α-quartz SiO2(10-10) with 7.6 vicinal silanols per nm², etch step (*O)2SiF2 + Cl2(g) → (*O)SiClF2 + *OCl (Cl2 breaking the Si-O back bond; once the site has reacted with 1 HF), 1.31 nm² cell by transition-state theory on rev-vdW-DF2//r²SCAN+rVV10 (remark: r2SCAN+rVV10 missed its lab check on barriers; a lower path may exist) -> log10 of the rate of crossing the barrier in s⁻¹ (from the gas at 1 Torr, per free site, 25 °C) -41.1, log10 of the rate of crossing the barrier in s⁻¹ (from the gas at 1 Torr, per free site, 250 °C) -22.6, log10 of the rate of crossing the barrier in s⁻¹ (from the gas at 1 Torr, per free site, 600 °C) -12.6, log10 of the rate constant of crossing the barrier in s⁻¹ (from the adsorbed state, 25 °C) -36.2, log10 of the rate constant of crossing the barrier in s⁻¹ (from the adsorbed state, 250 °C) -15.6, log10 of the rate constant of crossing the barrier in s⁻¹ (from the adsorbed state, 600 °C) -4.6